First-principles data

| Formula | Symmetry | System | Method | Remark | Result |
|---|---|---|---|---|---|
| silver metaborate (AgBO2) | Cc, No. 9 | - | MGGAC | - | CBM effective mass 0.85 mₑ |
| ordered Zr0.5Hf0.5V2 | F-43m, No. 216 | - | GAM | - | mean atomic volume 16.7 Å³ per atom |
| ordered Si0.5Ge0.5 | P-4m2, No. 115 | - | LDA | - | mean atomic volume 20.9 Å³ per atom |
| TiAs | P-6m2 | -3% biaxial strain in the (0001) plane | WC | - | density of states within about 0.2 eV of the Fermi energy 0.790 states/eV per atom; Fermi velocity averaged over the Fermi surface 2.588 10⁵ m/s; degree of spin polarisation around E_F -22.13 %; largest on-site spin moment 0.455 μ_B |
| Mn5As | Cmmm, No. 65 | - | PBEsol | doubtful | ρ 8.663 g/cm3; nearest-neighbor distance averaged over all atoms 2.435 Å; lattice constant a 3.623 Å; lattice parameter b 10.24 Å; lattice constant c 3.614 Å; average distance from the Mn site to its 12 nearest neighbors 2.505 Å |
| CoNiAgIr | Pmm2 | - | HSE06 | without LO-TO splitting | maximum zone-center phonon frequency (no LO-TO splitting) 223 1/cm |
| Ba3GaO | Pm-3m | - | MACE-MPA-0 (machine-learned potential) | - | G_Hill 17.12 GPa; aggregate Young's modulus Y (VRH) 43.34 GPa; stiffness matrix element C11 54.39 GPa; stiffness matrix element C12 19.05 GPa; stiffness matrix element C44 16.76 GPa; VRH Poisson's ratio 0.266 |
| BeCdPH | P3m1, No. 156 | - | TASK | - | density of states within about 0.2 eV of the Fermi energy 0.096 states/eV per atom |
| ZnNa2SiS2Se2 | Fmm2, No. 42 | ε_biax = +1.2% in the (010) plane | PET-OMAD-S (machine-learned potential) | - | strain energy 1.973 meV per atom; average in-plane normal stress (+ tensile, − compressive) 1.075 GPa |
| Mg3NBi | Pm-3m | - | r²SCAN | - | calculated E_g 1.12 eV |
| Zn5CdSTe5 | Cm, No. 8 | - | PBEsol | - | hole conductivity effective mass (directional harmonic mean) 0.226 mₑ; G_Hill 22.01 GPa; aggregate Young's modulus Y (VRH) 57.69 GPa; highest Γ-point phonon frequency of the simulation cell 290.6 1/cm; VRH Poisson's ratio 0.310; isotropic aggregate V_P 3.772 km s⁻¹ |
| Ti2VHfN4 | Pmm2, No. 25 | - | PET-MAD-S 1.6 (machine-learned potential) | - | G_Hill 183.4 GPa; aggregate Young's modulus Y (VRH) 446.2 GPa; VRH Poisson's ratio 0.216; isotropic aggregate V_P 7.915 km s⁻¹; polycrystalline transverse sound velocity 4.763 km s⁻¹; elastic Debye temperature θ_D 733.2 K |
| ZrTaB4 | P6/mmm, No. 191 | - | LDA | - | mean atomic volume 9.3 Å³ per atom |
| cobalt monoboride (CoB) | Pnma, No. 62 | [001], [010] shear strain component = +3% | HISS | - | strain energy 5.383 meV per atom; shear stress 7.878 GPa |
| Sn2Si2CGe3 | Amm2, No. 38 | -4.5% [001] uniaxial strain | HSE06 | - | calculated E_g 0.00 eV |
| NaTiSe2 | I-4m2 | - | r²SCAN | - | stiffness matrix element C33 67.38 GPa; stiffness matrix element C44 -3.94 GPa; largest on-site spin moment 0.897 μ_B |